1. AgOF (space group #71): r2SCAN+rVV10 modulus of rigidity (G) 15 GPa, elastic modulus (E) 41 GPa
2. SnCo16Ca3O32 (space group #160): r2SCAN+U modulus of rigidity (G) 67 GPa, elastic modulus (E) 168 GPa
3. Ta3NaO8 (space group #15): r²SCAN modulus of rigidity (G) 65 GPa, elastic modulus (E) 166 GPa
4. Ca3Si8P14 (space group #14): r²SCAN modulus of rigidity (G) 38 GPa, elastic modulus (E) 93 GPa
5. Pd2Se3 (space group #63): r2SCAN+rVV10 modulus of rigidity (G) 15 GPa, elastic modulus (E) 40 GPa
6. V16Zn15BiO48 (space group #1): r2SCAN+U modulus of rigidity (G) 38 GPa, elastic modulus (E) 105 GPa
7. Fe3TcZr2 (space group #194): r²SCAN modulus of rigidity (G) 65 GPa, elastic modulus (E) 171 GPa
8. Sc6Se2S (space group #14): r2SCAN+rVV10 modulus of rigidity (G) 43 GPa, elastic modulus (E) 109 GPa
9. K2Zn2O3 (space group P21/c): r²SCAN modulus of rigidity (G) 32 GPa, elastic modulus (E) 84 GPa
10. CoLaB (space group #129): r2SCAN+rVV10 modulus of rigidity (G) 44 GPa, elastic modulus (E) 108 GPa
11. Ta16CrAl7O48 (space group #69): r²SCAN modulus of rigidity (G) 128 GPa, elastic modulus (E) 329 GPa
12. RhNiV6 (space group #200): r²SCAN modulus of rigidity (G) 105 GPa, elastic modulus (E) 273 GPa